The etch step (*Ge)GeH2Cl → *GeCl + GeH2(g) (GeH2 leaving) on H/Ge(111) at a coverage of one H on every top-layer Ge atom (supercell cross-section 1.25 nm²) was studied in r2SCAN+rVV10 (remark: the saddle covers only part of the step), where its zero-point correction to the activation barrier equals -0.06 eV.
Within r2SCAN+rVV10, the reaction O-SnCl* + Sb(SiMe3)3 → O-Sn(Sb(SiMe3)2)* + SiMe3Cl (ligand swap with a co-reactant; following O-H* + SnCl2 → O-SnCl* + HCl; the grafted Sn is bonded to one O and one OH of the surface) on α-cristobalite SiO2(101) with 4.9 single silanols per nm² (1.63 nm² cell) is found to have a ΔZPE‡ (transition state minus adsorbed state) of -0.01 eV, a ΔZPE of the transition state relative to the separated reactants of -0.01 eV, a ΔZPE_ads before reaction of 0.00 eV and a ΔE_ZPE of the overall reaction, from separated reactants to separated products of 0.02 eV.
The etch step CHF3(g) → CF2 (near the surface, with no covalent bond to it) + F (on 1 Ga) + H (on 1 N) (CHF3 breaking its C-F bond) on bare GaN(10-10) slab (supercell cross-section 0.99 nm²) was studied in r2SCAN+rVV10 (remark: other bonds change too), where its ΔZPE‡ (relative to the adsorbed state) equals -0.19 eV and its ZPE(TS) − ZPE(separated reactants) equals -0.17 eV.
The etch step (*Ge)(*Si)GeF2 + HF(g) → (*Ge)GeF3 + *SiH (HF breaking the Ge-Si back bond; once the site has reacted with 1 F2) on F/Si0.5Ge0.5(100)-(2×1) at a coverage of one F on each dimer atom (at the Ge that loses its 2.40 Å bond, starting from F at 1.72 and 1.78 Å, Si at 2.40 Å and Ge at 2.43 Å, 1.22 nm² surface cell) was studied in r2SCAN+rVV10 (remark: one random arrangement of the alloy), where its ΔZPE‡ (relative to the adsorbed state) equals -0.14 eV, its ZPE(TS) − ZPE(separated reactants) equals -0.06 eV, its ZPE correction to E_ads (before reaction) equals 0.08 eV and its zero-point energy difference, product minus isolated reactants equals 0.02 eV.